Simulation summary

With HSE06 on r2SCAN+rVV10 geometries, we obtain for Sc-doped layered hexagonal AlN (16.7% of cation sites, layers held flat) (epitaxial constraint: wurtzite-phase (0001), biaxial strain -2%, single quasirandom configuration, Al40Sc8N48) (remark: this method missed its lab check) a theoretical E_gap (counting any defect levels) of 3.27 eV.